DFT results

Task: estimate the B3PW91 result for Ta substituting for W (next to 6 Te) in W2STe3 in P-3m1 (1 in 12).
Answer: theoretical highest occupied to lowest unoccupied eigenvalue gap 0.000 eV

Task: estimate the r²SCAN+SOC result for TiNbGaC in P-6m2.
Answer: density of states within about 0.4 eV of the Fermi energy 0.311 states/eV per atom

Task: estimate the DFT-r2SCAN result for a neutral Ag vacancy in BeAgVO4 in I-4 (35-atom cell).
Answer: average nearest-neighbor outward relaxation at the defect site 0.146 Å and largest displacement of a host atom 0.174 Å

Q: What does HSE12s give for MoCr in Pm-3m?
A: The density of states within about 0.2 eV of the Fermi energy is 0.295 states/eV per atom and the mean magnitude of the group velocity on the Fermi surface is 7.400 10⁵ m/s.

Q: What does DFT-HSE06 give for a (010)-oriented surface of orthorhombic rubidium carbide (RbC) in #62 (7.0 Å slab)?
A: The theoretical E_g^dir is 3.027 eV.

Q: What does DFT-PBEsol give for rhombohedral titanium indium sulfide (Ti₃InS₆) in #148?
A: The minimum optical phonon frequency ω_min at the Γ point (imaginary modes negative) is 56.66 cm-1.

Q: What does DFT-PBEsol give for N_O in rhombohedral LaOH in #166 (1 out of 8)?
A: The total spin magnetic moment of the cell is 1 μ_B and the maximum site-projected spin moment is 0.449 μ_B.

Q: What does DFT-PBEsol give for tetragonal Hf-Ru-Ni compound Hf₃Ru₂Ni in #123?
A: The volume per atom is 16.2 Å3/atom.

Task: estimate the DFT-HSE06 result for neutral V_Pd (site 2 of 7) in orthorhombic Pt-Pd-Bi compound PtPd₁₄Bi in #38 (32 atoms per supercell).
Answer: density of states within about 0.4 eV of the Fermi energy 1.030 states/eV per atom

Task: estimate the rMS-RPBEl result for neutral V_Ca in trigonal calcium lanthanum palladium arsenide (CaLaPd₂As₂) in #164 (24-atom host supercell, chemical potentials taken from the elemental phases) (remark: doubtful: it includes the strain energy of another functional's geometry).
Answer: E_form 3.93 eV

Q: What does DFT-r2SCAN give for tetragonal Hf-Nb-Fe compound Hf₅NbFe₄(110) in #123 (4.4 Å slab) (remark: doubtful)?
A: The density of states within about 0.2 eV of the Fermi energy is 1.041 states/eV per atom.

Q: What does DFT-r2SCAN give for Sr_K (14-fold site) in monoclinic potassium antimonide (K₃Sb₂) in #15 (1 out of 18) (remark: doubtful: the average over energy may be far from the value at the Fermi level itself, and can even change the other way)?
A: The density of states within about 0.4 eV of the Fermi energy is 0.628 states/eV per atom.